Within PBEsol, platinum atoms randomly occupying copper lattice sites in CuAl2 (I4/mcm) (11.9 per 100 lattice sites, or 36% of the Cu sites) is found to have a density of states at the Fermi level of 0.36 states/(eV atom). Within r2SCAN-D4//ωB97X-D3(BJ), the gas-phase oxidative addition Rh(hfac)(CO)2 + Si2H6 → Rh(SiH3)2(hfac)(CO)2 (hfac: hexafluoroacetylacetonate) (remark: the same calculation in ωB97M-V missed its lab check on activation energies) is found to have an activation enthalpy at 298 K (from separated reactants, singlet path) of 61.5 kJ/mol.